Simulation summary

We ran DFT (r2SCAN) on the Ti_Al-O_i pair in RuAl intermetallic (Pm-3m) (CsCl type structure, 108-site supercell, 3.43 Å apart, sharing no host neighbours, O beside 2 Al and 2 Ru) and found that its shortest O-Al interatomic distance is 1.81 Å.